Calculated properties

| compound | space group | case | measured | theory | remark | result |
|---|---|---|---|---|---|---|
| Ni2PtCo2Mn3 | Fmmm | - | - | PBEsol | doubtful | calculated energy gap 0.00 eV |
| zinc-blende CoN | - | (110) biaxial strain, ε = -2% | - | r2SCAN | - | average volume per atom 9.3 Å3/atom |
| Ba2BiPO6 | Fm-3m | - | - | PBEsol | without LO-TO splitting | maximum zone-center phonon frequency (no LO-TO splitting) 735 cm⁻¹ |
| C15 Co2Nb | Fd-3m | uniaxial strain ε = -3.6% along [111] | unstrained Co2Nb (MgCu2 type, Fd-3m): band gap = 0 eV (a metal, no gap) | r2SCAN-L | - | calculated energy gap 0.00 eV |
| SnMnTlKI6 | R3 | fixed TlAgMnSnI6 cell | - | LAK | - | largest atomic spin magnetic moment 4.446 Bohr magnetons |
| BeMnSe2 | I-42d | fixed MgBeSe2 cell | - | BEEF-vdW | - | magnetic moment 1.25 μB/atom |
| NiPt6CoMn | Fmm2 | - | - | r2SCAN | - | ΔHf -0.29 eV atom⁻¹ |
| Hg5MgS2Te4 | P3m1 | - | - | PET-MAD-S 1.6+D3(BJ) (machine-learned potential) | - | average volume per atom 31.4 Å3/atom |